Formula & Space group & System & Method & Result \\
\hline
Bi₂Ni₃S₂ & I2₁3 & (111)-oriented surface, non-spin-polarized & r2SCAN+rVV10 & surface formation energy 0.9 J/m2 \\
SbTeSe₄ & P2/m & - & r2SCAN+rVV10, harmonic & min ω_opt(Γ) (r2SCAN, < 0 if imaginary) 51 1/cm; highest Γ-point phonon frequency without LO-TO splitting (r2SCAN) 237 1/cm; lowest phonon frequency at cell-doubling wave vectors from r2SCAN (negative values denote imaginary modes) 19 1/cm; frequency of the leading phonon instability in r²SCAN (negative, 0 if no mode is unstable) 0 1/cm; ω_max (r2SCAN) 239 1/cm; average phonon frequency (r2SCAN) 112 1/cm \\
Zr₄Sc₃N₈ & P-1 & (1-11)-oriented surface & r²SCAN & surface formation energy 1.4 J/m2 \\
orthorhombic zirconium(IV) nitride & - & Oᵢ center & r2SCAN, against HSE06's band edges & acceptor charge transition level referenced to the VBM 0.98 eV; deepest defect transition level, from the nearer of the VBM and CBM 0.98 eV \\